According to PBEsol ΔSCF on r2SCAN+rVV10 geometries, an N atom (bonded to 3 C, and to Si of the surface) of intact adsorbed NMe3 on a-SiO2 (4.1 F/nm²) (adsorbed at an areal density of 0.69/nm²) (remark: its lab check passed, but had no case like this; one small patch, and a learned potential made the glass; the surface is metastable, as it has a lower form) has a N 1s core-level binding energy (CLBE, from the surface's pre-adsorption vacuum level, aligned to one measured peak) of 406.84 eV.

At the PBEsol on HSE06 geometries level, the Si_Ga–H_i center in zinc-blende GaP [F-43m] (charge +1, spin 1/2, about C3v symmetry, nucleus: P with 4 Ga at 2.34 to 2.36 Å, 3.56 Å from the atom with the most spin, mean of 3 alike) (remark: this charge is never the stable one; the isotropic part lacks core polarization; in a test radical the isotropic part was over 25% off the all-electron value) shows an isotropic ³¹P hyperfine coupling constant of 29.0 MHz and a b(³¹P) (A∥ = a + 2b) of 3.89 MHz.

At the DFT (r2SCAN) level, a suspended (001)-oriented film, 0.57 nm in thickness, of TaP [I41md] (asymmetric slab of 4 atomic layers, ordered Cl adlayer (9 atoms/nm²) on the Ta-terminated top surface, 300 K, transport along the higher-conductivity in-plane <100> direction) (remark: not checked against measurements; for the clean film: magnetic here, unlike the bulk, perhaps spuriously; for the clean film: functionals differ widely on its moments) shows a ballistic conductance relative to the clean film along the same crystal direction of 2.14.

According to ωB97M-V//ωB97X-D3(BJ), the protonolysis reaction TiF4(g) + CH3CH2OH(g) → Ti(CH3CH2O)F3(g) + HF(g) (remark: this method missed its lab check on transition metals' reaction enthalpies) has a H(products) − H(reactants) at 298 K of 19.8 kJ mol⁻¹, a reaction free energy ΔG at 100 °C and 1 bar of 19.0 kJ mol⁻¹, a reaction free energy ΔG at 200 °C and 1 bar of 19.8 kJ mol⁻¹, a reaction free energy ΔG at 300 °C and 1 bar of 20.5 kJ mol⁻¹ and a reaction free energy ΔG at 400 °C and 1 bar of 21.3 kJ mol⁻¹.

At the harmonic transition-state theory on optB88-vdW//rev-vdW-DF2 level, the reaction Ir(MeCp)(chd)* → Ir(chd)* + (MeCp)* on Ir(111) precovered with 7.4 O per nm² (1.61 nm² cell, chd: 1,3-cyclohexadiene) (remark: the same calculation in rev-vdW-DF2 missed its lab check on clean surfaces' barriers; an adsorbed state may be short-lived; the path may rise further; only an estimate, as no saddle converged; may be too fast, as any rise to the separated fragments isn't counted) shows a log10 k_fwd (s⁻¹) at 200 °C of 4.0, a log10 k_fwd (s⁻¹) at 300 °C of 5.6 and a log10 k_fwd (s⁻¹) at 400 °C of 6.7.

According to hybrid DFT (HSE06), Pt_Ga in cubic GaAs (lowest-energy configuration for each charge state) (remark: the spin is unsure) has a relaxation volume for q = +1, E_F at the VBM of -0.9 Å³, a relaxation volume for q = +1, E_F at the CBM of 17.8 Å³, a lower bound over defect orientations of the formation energy change per unit tensile biaxial strain in the (001) plane, charge +1, Fermi level at VBM of -57 meV/%, a largest (most positive) strain derivative of the formation energy among defect orientations, (001) biaxial tension, charge state +1, Fermi level at the valence band maximum of 128 meV/%, a minimum ∂E_form/∂ε over orientations, uniaxial tension along [110] with lateral relaxation, charge state +1, Fermi level at E_v of -28 meV/% and a strain coefficient of the formation energy (tension positive) for uniaxial loading along [110] with free lateral relaxation, most positive over orientations, charge +1, Fermi level at E_V of 63 meV/%.

According to optB88-vdW//rev-vdW-DF2, CoCl2 on Al/Co-terminated CoAl(110) with 3.3 preadsorbed CH3CH(CH2)CH3 per nm² (0.91 nm² of surface per periodic cell) (remark: the same calculation in rev-vdW-DF2 missed its lab check on clean surfaces) has an E_ads (negative if bound) of -3.02 eV.

According to hybrid DFT (HSE06), K_Ge in cristobalite-like GeSe2 [I-42d] (remark: this charge state isn't settled) has a nearest-neighbor K-Se distance (charge state 0) of 2.96 Å, an off-centre displacement of the K atom at charge 0 of 2.76 Å, a nearest-neighbor K-Se distance (charge state -1) of 2.89 Å, an off-centre displacement of the K atom at charge -1 of 2.91 Å, a nearest-neighbor K-Se distance (charge state -3) of 2.98 Å and an off-centre displacement of the K atom at charge -3 of 0.10 Å.

According to DD-PBE0 on HSE06 geometries, the Mg_C–V_C center in cubic diamond (C) (charge -1, spin 3/2, about C2h symmetry, nucleus: C with 4 C at 1.50 to 1.55 Å, 1.5 Å from the atom with the most spin, mean of 4 alike) (remark: the ground state is unsure) has an A_iso(¹³C) of -4.02 MHz, a dipolar part of the ¹³C hyperfine interaction, (A∥ − A_iso)/2 of 0.62 MHz and a N↑ − N↓ in the atom's Voronoi cell of 0.005 electrons.

At the transition-state theory on PBEsol level, a single Pt atom adsorbed at the B step edge (triangular microfacet) of Ru(0001) (remark: the same calculation in r2SCAN+rVV10 missed its lab check on barriers) shows a ledge-diffusion hop rate per path along the step bottom at 25 °C of 0.55 s⁻¹, a ledge-diffusion hop rate per path along the step bottom at 100 °C of 170 s⁻¹, a ledge-diffusion hop rate per path along the step bottom at 250 °C of 110000 s⁻¹ and a ledge-diffusion hop rate per path along the step bottom at 400 °C of 4.1e+06 s⁻¹.

At the RPBE-D3(0) on r2SCAN+rVV10 geometries level, HF (one molecule) on free-standing 1H-MoS2 monolayer with a ring pore of three Mo and three S columns (remark: r2SCAN+rVV10 missed its lab check on the few such cases measured; the empty sheet may be in a higher spin state; one such state, which may not be the lowest) shows a dissociative adsorption energy E_ads,diss, referenced to the gas-phase molecule of -1.93 eV.

At the ωB97M-V/SMD//B3LYP-D4 level, the H3PO4/H3O⁺ pathway for Si–N cleavage of the SiO_xN_y model cluster Si(OSiH3)2(NH2)-NHSiH3 in water (associative reaction path, 1 M etchant as a preformed complex, 3 added explicit waters) (remark: this method missed its lab check; probably overstates the barrier, as another protonated group would leave first; ωB97M-V's Si-N barriers are far below those from measured etch rates) shows a largest free energy barrier at 25 °C measured from the reactants or any preceding minimum of 18.9 kJ mol⁻¹ and a log10 k (Eyring, per bond, k in s⁻¹, 25 °C, 1 M preassociated etchant) of 9.5.

At the ωB97M-V//PBE0-D3(BJ) level, the gas-phase reaction [InCl2(OAc)]2 → 2 InCl2(OAc) (remark: not checked against measurements) shows a Gibbs free energy change of the reaction at 500 K and 1 bar of 17 kJ mol⁻¹ and a Gibbs free energy change of the reaction at 700 K and 1 bar of -20 kJ mol⁻¹.

According to r2SCAN-D4//ωB97X-D3(BJ), the gas-phase protolysis Ru(CH3)Cp(CO)2 + HCOOH → Ru(HCOO)(CH3)(CO)2 + CpH (remark: the same calculation in ωB97M-V missed its lab check on transition metals' reaction enthalpies) has a H(products) − H(reactants) at 298 K of 79.9 kJ mol⁻¹.

At the DFT (r2SCAN) level, a Ga atom (bonded to 4 O; 3.56 Å from the defect) at an O vacancy holding one H (charge +1; as H on metal; the missing O was bonded to 2 In, 1 Ga and 1 Zn; nearest metals Ga at 1.6 Å, Zn at 2.1 Å, In at 2.4 Å, In at 2.5 Å and Ga at 3.2 Å) in amorphous In-Ga-Zn oxide (In:Ga:Zn = 4:1:1) (remark: not checked against measurements; a learned potential made the glass; without the cell's charged background, about 0.2 eV higher per unit of positive charge; with the core hole its sign may differ) shows an initial-state Ga 1s binding energy relative to the average for gallium in the defect-free film of -0.23 eV and a Ga 1s BE shift (initial state only, same atom, defective minus pristine) of -0.04 eV.

At the DFT (r2SCAN) level, KTaO3 [Pm-3m] (cubic perovskite, ideal tensile test along [111], cell free to relax under zero stress in the other components) (remark: run without spin, though a magnetic state lies lower at the highest stress) shows a d(K–O) of the most stretched bond at tensile strain ε = 0% of 2.822 Å.

At the DD-PBE0 on HSE06 geometries level, Ti_Hf in hafnon (HfSiO4) (charge -1, spin 1/2, about D2d symmetry, nucleus: O with 1 Si at 1.61 Å, 1 Hf at 2.08 Å and 1 Ti at 2.27 Å, 2.27 Å from the atom with the most spin, mean of 4 alike) shows a ¹⁷O isotropic hyperfine coupling constant of 1.86 MHz, an anisotropic ¹⁷O hyperfine coupling constant b (A∥ = a + 2b) of -0.39 MHz, an electric quadrupole interaction constant eQV_zz/h of O-17 of -2.94 MHz and a N↑ − N↓ in the atom's Voronoi cell of -0.001 electrons.

According to r2SCAN on r2SCAN+rVV10 geometries, a C atom (in C7H12HfNO; bonded to H, 2 C and Hf; one of 5 alike) of the adsorbed product of the step O-Hf(C5H5)(NMe2)2* + H2O → O-Hf(C5H5)(NMe2)(OH)* + HNMe2 (earlier: HfCp(NMe2)3 binds at O-H and loses NMe2 as HNMe2) on hydroxylated (0001) slab of hexagonal La2O3 (OH coverage: 10.0 nm⁻²) (adsorbed at an areal density of 0.83/nm²) (remark: one of several forms of this termination; the surface is metastable, as it has a lower form; the product may have lower forms; a little less sure, as it converged slowly) has a Bader charge of C with the core hole (hole charge included) of -1.27 e and a ΔN_Bader of the adsorbate (core-hole state minus ground state, overestimates charge transfer) of 0.17.

At the HSE06 on r2SCAN geometries level, an O atom (bonded to 4 In at 2.09 to 2.35 Å) in In-Ga-Zn oxide (amorphous, 10:1:1 metal atomic ratio) (defect-free quenched configuration #5) (remark: such values missed their lab check; a learned potential made the glass) shows a ¹⁷O QCC (C_Q) of 3.11 MHz.

At the HISS level, a vacancy of Al in θ-Al2O3 [C2/m] (on the Al site with 4 O neighbours at a mean 1.77 Å, net spin 3 μB at charge +2 and 2 μB at charge +1) (remark: the same atoms are lower as another defect; the spin is unsure; this method missed its lab check) shows a charge-state transition level (+/2+) referenced to the VBM of 0.54 eV and a charge-state transition level (+/2+) under the CBM of 7.30 eV.

At the r2SCAN+rVV10 level, the etch step (*Cl)2(*O)2(*OH)InCl → the surface without it + InCl3(g) (InCl3 leaving; once the site has reacted with 3 HCl) on In2O3(111) (bixbyite, Ia-3, clean surface) (computational cell spanning 1.78 nm² in the surface plane) (remark: not checked against measurements; it's only for a move to another site; other bonds change too) shows a reaction energy to the adsorbed products, before desorption of 0.21 eV.

According to r2SCAN+rVV10 on rev-vdW-DF2 geometries, an ordered monolayer of the silanetriol C12H28O3Si (O-H* + R-Si(OH)3 → O-Si(OH)2R* + H2O, R = dodecyl) on hydroxylated rutile SnO2(110), with 4.7 terminal OH and 4.7 bridging OH per nm² (surface density 4.66 molecules per nm², 2 in each cell) (remark: this kind of calculation missed its lab check; sensitive to the slab's thickness; such changes were mostly too negative; the silanes aren't cross-linked; includes a rearrangement of the surface) has a work function change upon coating (vacuum level shift, no band bending) of 0.15 eV.

At the r2SCAN+rVV10 level, wurtzite ZnO(10-10) with 11.9 H/nm² adsorbed on the bare surface (simulation cell with a 1.34 nm² cross-section parallel to the surface) (remark: a rebuilt layer, which a real surface needn't reach) shows a mean Bader charge of surface Zn bonded to 1 added H, after modification of 1.18 e.

According to r2SCAN on HSE06 geometries, Rh_Si in 4H-SiC [P63mc] (4H polytype, charge 0, spin 1/2, on the hexagonal site of Si, about Cs symmetry, nucleus: C with 4 Si at 1.88 to 1.89 Å, 4.77 Å from the atom with the most spin, mean of 2 alike) has a N↑ − N↓ in the atom's Voronoi cell of 0.015 electrons.